DFT results

When O₈SiTiZr₂ [#35] is calculated with TASK, the orientationally averaged effective hole mass (harmonic average) is 2.234 m_e.
When a sheet of WTe2 (+1.5% uniaxial strain along a shortest lattice vector) is calculated with PBE, the orientationally averaged effective hole mass (harmonic average) is 0.397 m_e, the E_strain is 2.079 meV per atom and the 2D uniaxial stress σ (positive in tension) is 1.210 N/m.
When O₄SiZr [#141] (+0.75% biaxial strain parallel to (001)) is calculated with PBEsol, the orientationally averaged effective hole mass (harmonic average) is 2.190 m_e, the E_strain is 1.217 meV per atom and the average of the two in-plane principal stresses (tension taken as positive) is 2.722 GPa.
We ran r2SCAN on Al4AsSb2P [Pm] and found that its orientationally averaged effective hole mass (harmonic average) is 0.236 m_e.
We ran GLLB-SC on GeHfO₄ [#47] (under 5 GPa) and found that its orientationally averaged effective hole mass (harmonic average) is 2.172 m_e.
When NiO₆Ta₂ [#2] (+2% biaxial strain parallel to (001)) is calculated with r2SCAN (remark: doubtful), the orientationally averaged effective hole mass (harmonic average) is 4.655 m_e.
When CMgO₃ [#62] is calculated with PBE (remark: doubtful), the orientationally averaged effective hole mass (harmonic average) is 4.849 m_e.
We ran r2SCAN on Ba₃MgNb₂O₉ [#164] (under uniaxial strain of -3.6% in the [0001] direction, other dimensions fixed) and found that its orientationally averaged effective hole mass (harmonic average) is 1.326 m_e, its E_strain is 17.56 meV per atom and its uniaxial normal stress (compression negative) is -11.34 GPa.
When NaCl-type CaSe (uniaxial strain ε = +0.75% along [110]) is calculated with PBEsol, the orientationally averaged effective hole mass (harmonic average) is 0.378 m_e, the E_strain is 0.314 meV per atom and the uniaxial normal stress (compression negative) is 0.570 GPa.
We ran PBE on ordered AlP₀.₈₇₅As₀.₁₂₅ [#25] (under uniaxial strain of +2% in the [010] direction, other dimensions fixed) and found that its orientationally averaged effective hole mass (harmonic average) is 0.333 m_e, its E_strain is 3.811 meV per atom and its uniaxial normal stress (compression negative) is 2.897 GPa.
When GeSi₁₁ [#8] (+3.6% biaxial strain parallel to (001)) is calculated with optB88-vdW (remark: doubtful: the gap is so narrow that the bands may be inverted), the orientationally averaged effective hole mass (harmonic average) is 0.186 m_e.
When Se₄SnTi [#82] is calculated with GLLB-SC, the orientationally averaged effective hole mass (harmonic average) is 0.717 m_e.
We ran PBEsol on a sheet of Hf3S5Se (+1.5% biaxial strain in its plane) and found that its orientationally averaged effective hole mass (harmonic average) is 0.237 m_e, its E_strain is 4.714 meV per atom and its average in-plane stress (tensile positive) is 1.369 N/m.
When an ultrathin sheet of PdPtS₄ (biaxial strain ε∥ = +1.5%) is calculated with PBEsol, the orientationally averaged effective hole mass (harmonic average) is 0.936 m_e, the E_strain is 4.807 meV per atom and the average in-plane stress (tensile positive) is 1.464 N/m.
We ran LDA on O₂SnZn [#99] (under 4.5 GPa) and found that its orientationally averaged effective hole mass (harmonic average) is 0.452 m_e.
When PtS₄Zr [#10] (-3% (100) biaxial strain, out-of-plane dimension fixed) is calculated with rev-vdW-DF2, the orientationally averaged effective hole mass (harmonic average) is 0.509 m_e, the E_strain is 19.66 meV per atom and the average of the two in-plane principal stresses (tension taken as positive) is -5.506 GPa.
When CuN₂RbTi [#115] (uniaxial strain ε = -3% along [100]) is calculated with PBEsol, the orientationally averaged effective hole mass (harmonic average) is 1.252 m_e, the E_strain is 7.067 meV per atom and the uniaxial normal stress (compression negative) is -4.481 GPa.
When Li4NaF5 [I4/mmm] (+3.38% shear strain between [001] and [100]) is calculated with vdW-DF-cx (remark: doubtful), the orientationally averaged effective hole mass (harmonic average) is 2.422 m_e.
When HfMgO₆Sc₂ [#148] (under 3 GPa) is calculated with r²SCAN+rVV10 (remark: doubtful), the orientationally averaged effective hole mass (harmonic average) is 1.132 m_e.
We ran WC on an ultrathin sheet of ordered GeS₀.₅Se₀.₅ (biaxial strain ε∥ = +2%) and found that its orientationally averaged effective hole mass (harmonic average) is 0.247 m_e, its E_strain is 5.988 meV per atom and its average in-plane stress (tensile positive) is 1.221 N/m.
When ZrSi5C6 [P3m1] is calculated with GFN1-xTB (tight binding), the orientationally averaged effective hole mass (harmonic average) is 1.246 m_e, the second-order elastic constant C11 is 350.1 GPa, the second-order elastic constant C12 is 111.8 GPa, the second-order elastic constant C13 is 78.78 GPa and the second-order elastic constant C33 is 347.1 GPa.
When Pb3Zr2TiO9 [Amm2] is calculated with PBE+U, the orientationally averaged effective hole mass (harmonic average) is 0.579 m_e.
When C₂SiTi [#160] (-2% biaxial strain parallel to (0001)) is calculated with PBEsol, the orientationally averaged effective hole mass (harmonic average) is 1.377 m_e, the E_strain is 12.44 meV per atom and the average of the two in-plane principal stresses (tension taken as positive) is -8.804 GPa.
We ran PBEsol on HgZn5S6 [P3m1] and found that its orientationally averaged effective hole mass (harmonic average) is 0.500 m_e.